[HSE06] bixbyite In2O3 (Ia-3), F on O's site next to Hf on In's site: complex binding energy (positive means attraction) for F_{O}• + Hf_{In}• → (F_{O}–Hf_{In})•• = -0.49 eV